Simulation summary

## BaAl2S4, (100) thin film, about 8 Å thick (on the ordered crystal's own axes), with O for the outermost S
optB88-vdW results
ionization energy: 5.8 eV

## Cs2InBiI6 (No. 148), (10-10) face, 5.1 Å film
r2SCAN results
surface energy: 0.1 J/m2

## Mg4Ce2PtCu (Amm2)
PBEsol results
volume: 22 Å³/atom

## K2SCl6 (No. 12), (110) face, 11.1 Å film
r2SCAN+D3(BJ) results
electron affinity: 4.2 eV

## Ag2GeTe3 (No. 8), neutral native Ag interstitial, 30-atom cell, from the pure elements
PBEsol results
defect formation energy: 0.4 eV

## Ca2CdAg (P4/mmm)
LDA results
density of states within about 0.4 eV of the Fermi level: 0.726 states/eV per atom

## BaSr2Ca4 (P3m1), (11-20) surface, 4.0 Å film
r2SCAN results
remark: doubtful
density of states within about 0.2 eV of the Fermi level: 1.548 states/eV per atom

## Ca2Rh3As (No. 166), Ni-for-Rh substitution, 1 in 12
r2SCAN results
lattice constant a: 5.505 Å
lattice constant c: 11.94 Å
mean distance from the doped site to its 12 nearest neighbours: 2.857 Å
change in volume per atom: -0.851 %

## In5GaP4Sb2 (No. 21), neutral Sb on the P site, 24-atom cell
r2SCAN+SOC results
theoretical widest gap near the Fermi level: 0.250 eV
theoretical gap between filled and empty levels: 0.250 eV

## Ta2Pt9In (No. 123), neutral Pt monovacancy (site 2 of 4), 24-atom cell
HSE06 results
density of states within about 0.4 eV of the Fermi level: 0.421 states/eV per atom

## Cu6ZnCdSn4O12 (No. 107)
r2SCAN+rVV10 results
density: 5.932 g/cm³
mean distance to the nearest neighbour: 2.006 Å
lattice constant a: 5.416 Å
lattice constant c: 23.39 Å
mean distance from Cd to its 8 nearest neighbours: 2.505 Å
mean distance from Zn to its 8 nearest neighbours: 2.363 Å

## Ga8Te3SeS4 (No. 1), neutral Se on the Te site (site 1 of 3), 32-atom cell, from the pure elements
vdW-DF results
remark: doubtful: it includes the strain energy of another functional's geometry
defect formation energy: -0.8 eV